Calculated properties

Q: What does PBEsol give for Ti2NbAu (P4/mmm)?
A: The formation energy is -0.29 eV/atom.

Q: What does SCAN give for C₃GeMo₃Sn (Amm2, No. 38) (remark: doubtful: it includes the strain energy of another functional's geometry)?
A: The formation energy is 0.58 eV/atom.

Task: estimate the SCAN result for magnesium gallium selenide (Fd-3m, No. 227) (remark: doubtful: it includes the strain energy of another functional's geometry).
Answer: formation energy -0.72 eV/atom

Task: estimate the r2SCAN result for CuIn₃Sr (I4mm, No. 107).
Answer: formation energy -0.39 eV/atom